| Crystal | System | Theory | Remark | Result |
|---|---|---|---|---|
| aluminum vacancy near the interface of (0001)-oriented Al₀.₂₅Ga₀.₇₅N with Al₂O₃ | 0.8 Å into the Al0.25Ga0.75N from interface 1, the Ga face, (0001), of Al0.25Ga0.75N against Al2O3, at a site bonded to 3 N + 1 O | HSE06 | one site in one model; a metastable level; a broken-symmetry spin state; this method missed its lab check | thermodynamic charge-state transition energy (0/-1) from the valence band top of Al₀.₂₅Ga₀.₇₅N 1.14 eV; E_CBM(Al₀.₂₅Ga₀.₇₅N) − ε(0/-1) 2.57 eV; 0/-1 CTL referenced to the VBM of amorphous Al₂O₃ 1.37 eV; thermodynamic transition level (0/-1), energy below the conduction band minimum of amorphous Al₂O₃ 4.07 eV |
| vacant O site near the interface of SiO₂ on both polar faces of Al₀.₂₅Ga₀.₇₅N | 1.0 Å into the amorphous SiO2 from interface 1, the metal face, (0001), of Al0.25Ga0.75N against SiO2 | r²SCAN | one site in one model; a metastable level in HSE06; the same calculation in HSE06 missed its lab check | thermodynamic charge-state transition energy (+1/0) from the valence band top of Al₀.₂₅Ga₀.₇₅N 1.37 eV |
| Si dangling bond with N_3 back-bonding and an added F, near the Si₃N₄/Al₀.₂₅Ga₀.₇₅N interface on the polar faces | 1.0 Å into the amorphous Si3N4 from interface 2, the N face, (000-1), of Al0.25Ga0.75N against Si3N4 | HISS | one site in one model; the glass itself may hold the carrier; a lower structure may be missing; involves a charge at which the stack's own anions bond to each other; the carrier is trapped on other atoms nearby; the same calculation in HSE06 missed its lab check | thermodynamic charge-state transition energy (+2/+1) from the valence band top of Al₀.₂₅Ga₀.₇₅N 0.56 eV |